The (010) surface of Si<sub>4</sub>CGe<sub>3</sub> (No. 8) (5.5 Å film) was studied in DFT-PBEsol, where its WF equals 5.09 eV.
Within PBE+D3(BJ), the (11-20) surface of rhombohedral aluminum carbide (8.4 Å film) (remark: doubtful: it includes the strain energy of another functional's geometry) is found to have a surface energy of 2.35 J m⁻².
Within MACE-MPA-0 (machine-learned potential), a neutral vacancy on the O sublattice (VO) (next to 1 Pt and 2 Ru) in PtRuO<sub>4</sub> (No. 65) (24-atom cell, from the pure elements) is found to have a ΔE<sub>f</sub> of 2.75 eV.
RuSnSr<sub>2</sub>O<sub>6</sub> (No. 87) was studied in DFT-PBE (remark: not the ground state; doubtful: the cell and its end members may not have kept one structure), where its energy relative to the composition-weighted average of SrRuO<sub>3</sub> and SrSnO<sub>3</sub> in their I4/mcm forms equals 45.69 meV/atom.
Within DFT-PBEsol, a neutral vacancy on the In sublattice (VIn) (site 5 of 5) in ordered InAs<sub>0.4</sub>Sb<sub>0.6</sub> (No. 8) (30-atom cell, from the pure elements) (remark: doubtful) is found to have a ΔE<sub>f</sub> of 2.20 eV.
Within DFT (LDA), a two-dimensional (2D) nanosheet of ordered InSe<sub>0.5</sub>S<sub>0.5</sub> (No. 11) (1 layer) is found to have a CBM depth below vacuum of 4.04 eV.
Within DFT-PBE, a neutral vacancy on the Cd sublattice (VCd) (site 5 of 5) in ZnCd<sub>5</sub>SSe<sub>5</sub> (No. 6) (24-atom cell, from the pure elements) is found to have a ΔE<sub>f</sub> of 3.27 eV.
The (010) surface of AuLiAsCl (No. 59) (11.9 Å film) was studied in SevenNet-l3i5 (machine-learned potential), where its surface energy equals 0.30 J m⁻².
Within DFT-PBE, the (110) surface of cubic gallium arsenide (18.3 Å film) is found to have a CBM depth below vacuum of 4.25 eV. Experiment gives it an electron affinity of 4.07 eV (single crystal, (110) face, photoelectric threshold minus gap).
InScO<sub>3</sub> (No. 148) was studied in r2SCAN+rVV10, where its formation energy from the elements equals -2.89 eV per atom.
Within DFT (r2SCAN), the (010) surface of Ag<sub>4</sub>GeCS<sub>6</sub> (No. 8) (11.8 Å film) (remark: doubtful: it includes the strain energy of another functional's geometry) is found to have a surface energy of 0.09 J m⁻².
W2Se3S (Cm) was studied in GFN1-xTB (tight binding), where its calculated widest band gap in the vicinity of the Fermi level equals 1.424 eV and its calculated HOMO-LUMO energy gap ΔE<sub>HL</sub> equals 1.424 eV.